When Re4Si7 (space group No. 8) is calculated with r2SCAN meta-GGA, the VB1–VB2 splitting is 0.28 eV.